According to PBEsol, Ta5CN4 [R-3m] (at 1.5 GPa) has a volume of 10.5 Å³/atom. According to PET-OMAD-S (machine-learned potential), rhombohedral ordered Mg₀.₈Zn₀.₂S [R3m] (in the Mg₄ZnSe₅ lattice) has a shear modulus (Hill average) of 20.02 GPa, a Young's modulus (Hill average) of 49.67 GPa, an elastic constant C11 of 62.49 GPa, an elastic constant C12 of 19.16 GPa, an elastic constant C13 of 13.83 GPa and an elastic constant C33 of 68.60 GPa. At the PBEsol level, hexagonal intermetallic LaYNi₄Ga₂ [P-6m2] (biaxial ε_∥ = +2.4%, (0001) plane) shows a density of states within about 0.2 eV of the Fermi level of 0.605 states/eV per atom, an energy relative to the unstrained cell of 12.44 meV/atom and a mean in-plane stress, positive in tension of 5.014 GPa. At the HSE06 level, hexagonal scandium iron antimonide (ScFeSb) [P6₃mc] (FM ordering) shows a theoretical band gap of 0.00 eV. According to BLYP+D3(BJ), monoclinic C₆H₆BFO₂ [P2₁/c] has a mean electron effective mass of 3.11 m_e. According to r2SCAN, monoclinic intermetallic CoNi₄Cu₃ [P2/m] (biaxial ε_∥ = +2%, (001) plane) has a theoretical band gap of 0.00 eV. At the HSE06 level, orthorhombic ordered Mg₀.₄Zn₀.₆S [Imm2] (uniaxial [010] strain of +1%) shows a volume of 21.1 Å³/atom. According to optB88-vdW, orthorhombic calcium manganese carbide (CaMn₂C₂) [Fddd] (ferromagnetic (010) planes stacked antiferromagnetically) (remark: doubtful: it includes the strain energy of another functional's geometry) has an energy relative to the ferromagnetic start of 40.23 meV per Mn atom. According to TM, Nb2C [P-3m1] (+1.5% biaxial strain in the (10-10) plane) has a density of states within about 0.2 eV of the Fermi level of 0.398 states/eV per atom, a mean Fermi velocity of 3.546 10⁵ m/s, an energy relative to the unstrained cell of 6.550 meV/atom and a mean in-plane stress, positive in tension of 5.282 GPa. According to PBEsol, orthorhombic YCrO₃ (yttrium orthochromite) [Pnma] (uniaxial [100] strain of +1.6%) (remark: not the ground state; doubtful: the result may have an error that comes from the set-up or the analysis) has a mean electron effective mass of 1.66 m_e. According to r2SCAN+rVV10, Cr6InSi [Pm-3] (-2% biaxial strain in the (001) plane) has a theoretical band gap of 0.00 eV. At the PET-OMat-S (machine-learned potential) level, rhombohedral zirconium molybdenum selenide (Zr₃MoSe₆) [R-3] (remark: without LO-TO splitting) shows a highest zone-center phonon frequency of 246 cm-1. According to LDA, orthorhombic barium calcium manganese oxide (BaCaMnO₄) [Fmm2] (remark: doubtful: it includes the strain energy of another functional's geometry) has a formation energy of -2.93 eV/atom. According to PBEsol, orthorhombic strontium manganese iridium arsenide (SrMnIrAs₂) [F222] has a net magnetic moment of 0.00 μB/atom. At the HSE06 level, LaZr2Pb [Cmcm] (on the lattice of LaZr2Sn) shows a density of states within about 0.2 eV of the Fermi level of 0.615 states/eV per atom. According to HSE06, Hf4Fe4Cu2Rh2AlIn3 [Fmm2] (-1% biaxial strain in the (001) plane) has a net magnetic moment of 0.33 μB/atom. At the PET-MAD-S 1.6 (machine-learned potential) level, tetragonal ordered AlAs₀.₈Sb₀.₂ [I-4] (uniaxial [001] strain of +1.5%) shows an energy relative to the unstrained cell of 1.209 meV/atom and a uniaxial stress, positive in tension of 1.057 GPa. According to PET-OMat-S (machine-learned potential), trigonal iron sulfide (Fe₅S₆) [P-31c] has a bulk modulus of 97 GPa. According to MACE-MPA-0+D3(BJ) (machine-learned potential), GdAsO4 [I41/a] has a volume of 12.2 Å³/atom. According to PBEsol, trigonal Mg₄SnSiO₈ [P3m1] (uniaxial [1-100] strain of +2%) has a hole mass (harmonic mean over directions) of 3.476 m_e, an energy relative to the unstrained cell of 0.748 meV/atom and a uniaxial stress, positive in tension of 1.026 GPa. At the r2SCAN level, trigonal intermetallic Fe₉Al₂Pt [P-3m1] (in the Fe₉Al₂In lattice) shows a net magnetic moment of 2.04 μB/atom. At the HSE06+D3 level, C6Cl4O2 [P21/c] (remark: doubtful) shows a mean electron effective mass of 4.55 m_e. At the TM level, Heusler TiCu₂Al shows a density of states within about 0.2 eV of the Fermi level of 0.418 states/eV per atom and a mean Fermi velocity of 5.042 10⁵ m/s. According to PBEsol, cubic intermetallic ScAgIn₂ [Pm-3m] has a volume of 20.6 Å³/atom. According to HSE12s, orthorhombic yttrium tantalum oxide (Y₃TaO₇) [Cmcm] (shear strain of +4.5% between the [001] and [100] directions) has a theoretical band gap of 5.27 eV. According to r2SCAN+rVV10, monoclinic CuNCO [Cm] (uniaxial [010] strain of +1.2%) has a theoretical smallest direct gap of 2.816 eV. According to HSE06, trigonal strontium ruthenium sulfide (SrRu₂S₆) [P-31m] has a theoretical band gap of 0.62 eV. At the LDA level, rhombohedral indium selenide (In₃Se₄) [R-3m] (uniaxial [1-100] strain of -3.6%) shows a density of states within about 0.2 eV of the Fermi level of 0.165 states/eV per atom. According to r2SCAN, Pt8Li [I4/mmm] has a volume of 14.8 Å³/atom. At the PBEsol level, LaNbS4 [I41/a] shows a hole mass (harmonic mean over directions) of 0.937 m_e. According to HSE06, tetragonal potassium magnesium fluoride (K₃Mg₂F₇) [I4/mmm] (biaxial ε_∥ = -2%, (001) plane) has a theoretical smallest direct gap of 9.414 eV. According to HSE06, hexagonal intermetallic NbAl₂ [P6₄22] has a theoretical band gap of 0.00 eV.